Simulation summary

compound	space group	functional	result
monoclinic Fe3NiAl4	P2/m, No. 10	DFT (r2SCAN)	mean net atomic charge of Fe from Bader analysis -1.52 e; mean net atomic charge of Ni from Bader analysis -1.84 e; mean net atomic charge of Al from Bader analysis 1.60 e
Ni8Sn2Ge	Immm	DFT (r2SCAN)	mean net atomic charge of Ni from Bader analysis -0.13 e; mean net atomic charge of Sn from Bader analysis 0.46 e; mean net atomic charge of Ge from Bader analysis 0.15 e